Computed values

TiS2 (space group P42/mnm)
functional: HISS
remark: doubtful
theoretical band gap: 0.63 eV
lab value: TiS2 (C6, P-3m1): optical gap = 0.7 eV (298 K, Ti1+xS2, x near 0)